## iridium nickel oxide (IrNiO4), (010) slab, thickness ≈ 12 Å, indexed as {110} in the underlying tetragonal cell, S substituted for the outermost O
HSE06 results
net magnetization: 0.26 μB per atom